{"formula": "amorphous mixed oxide of indium, gallium and zinc in the atomic proportions 5:1:6", "case": "Zn atom (bonded to 4 O; 2.07 Å from the defect) at an O vacancy (charge 0; the missing O was bonded to 4 Zn; nearest metals Zn at 1.6 Å, Zn at 1.6 Å, Zn at 1.7 Å, Zn at 2.1 Å and Ga at 3.5 Å)", "xc": "DFT-r2SCAN", "remark": "such values missed their lab check; a learned potential made the glass", "⁶⁷Zn quadrupole coupling C_Q (eQV_zz/h) [MHz]": 31.6, "η (EFG)": 0.20}
{"formula": "fluorinated ZnO(101̄0) surface of wurtzite, 11.9 F per nm²", "case": "surface Zn atom (bonded to 2 F and O, and to S of the adsorbate; 0.2 Å below the adsorbate-free surface's top heavy atom) beside intact adsorbed EtSH, coverage 0.75 × 10¹⁴ cm⁻²", "xc": "HSE06 ΔSCF on r2SCAN+rVV10 geometries", "remark": "its lab check passed, but had no case like this; the surface is metastable, as it has a lower form; its calibration, in a metal, may not carry over; a bond of the surface opens", "BE(Zn 2p3/2) relative to E_vac of the surface prior to adsorption (single-line experimental calibration) [eV]": 1028.99}
{"formula": "(0001) surface of α-Al₂O₃, hydroxylated with 15.3 bridging OH per nm²", "case": "reaction O-Ti(OiPr)3* + H2O → O-Ti(OH)(OiPr)2* + iPrOH (co-reactant's ligand exchange; following O-H* + Ti(OiPr)4 → O-Ti(OiPr)3* + iPrOH; the grafted Ti is bonded to one O and two OH of the surface), slab area 1.37 nm² per cell", "xc": "r2SCAN+rVV10", "remark": "this method missed its lab check on barriers", "activation energy from the adsorbed state [eV]": 1.08, "transition-state energy relative to the separated reactants [eV]": 0.26, "transition-state energy relative to the adsorbed products [eV]": 0.65, "overall Ea (max. rise from any state to a later state, incl. desorption) [eV]": 1.14}
{"formula": "amorphous InGaZnO4", "case": "H atom (neighbours Zn at 1.62 Å (which has 4 O), Zn at 1.70 Å (2 O); nearest O at 2.63 and 2.67 Å) at an O vacancy with one H 2.1 Å away (charge -1; as H on metal; the missing O was bonded to 1 Ga and 2 Zn; the metals nearest to the vacant site are Zn at 1.4 Å, Ga at 1.6 Å, Zn at 2.8 Å, Zn at 3.4 Å and Zn at 3.6 Å)", "xc": "DFT-r2SCAN", "remark": "such values missed their lab check, which had only other elements; a learned potential made the glass; metals trap two of the electrons, and in HSE06 such forms are almost never as stable as charge +1", "C_Q(²H) [MHz]": 0.079, "η (EFG)": 0.20}
{"formula": "gaseous Nb(SH)3", "case": "name: tris(sulfanyl)niobium", "xc": "binary-encounter-Bethe (BEB) theory on Hartree-Fock orbitals with an ωB97M-V threshold", "remark": "not checked against measurements", "total electron ionization cross section at 8 eV [Å²]": 0.0120, "total electron ionization cross section at 10 eV [Å²]": 0.231}
{"formula": "NbB₂", "sg": "P6/mmm", "case": "Sc diffusion via vacancies, occupying the Nb lattice site, associated with a missing Nb atom", "xc": "RPBE on r2SCAN geometries", "remark": "not checked against measurements", "binding energy of the solute–vacancy pair (positive values mean binding) [eV]": 0.02}
{"formula": "interstitial H in non-crystalline In-W oxide of metal ratio In:W = 5:1", "case": "structure 6, 165 atoms per cell", "xc": "HISS + transition-state theory with r2SCAN prefactors", "remark": "a learned potential made the glass; the activation energy is too high, to judge by measurements on In-Ga-Zn oxides", "trap-limited defect diffusivity at 200 °C as log10(D in cm²/s), EF at the CBM, trapping in charge state -1": -18.0, "trap-limited defect diffusivity at 400 °C as log10(D in cm²/s), EF at the CBM, trapping in charge state -1": -12.6}
{"formula": "orthorhombic Hf₀.₅Zr₀.₅O₂(100)/amorphous SiO₂ stack", "case": "O vacancy (charge +2; 0.4 Å into the orthorhombic Hf0.5Zr0.5O2 from the interface; nearest its centre are O at 2.2 Å, O at 2.3 Å and O at 2.3 Å) in a stack", "xc": "PBEsol on HSE06 geometries", "remark": "atoms' shifts narrowly missed their lab check; one small model of the interface; the alloy is an ordered stand-in", "initial-state shift in the 1s binding energy of one oxygen atom caused by the defect centered 2.2 Å away [eV]": 0.62, "initial-state O 1s BE shift due to the defect for the atom with the lower of 2 distinct values 2.3 Å from its center [eV]": 0.50, "defect-induced initial-state O 1s binding-energy shift for one atom 2.3 Å from the defect center (higher-valued of 2 site types at that distance) [eV]": 0.59, "initial-state shift in the 3d binding energy of one zirconium atom caused by the defect centered 2.3 Å away [eV]": 0.56, "initial-state shift in the 4f binding energy of one hafnium atom caused by the defect centered 2.4 Å away [eV]": 0.27, "initial-state shift in the 1s binding energy of one oxygen atom caused by the defect centered 2.5 Å away [eV]": 0.32}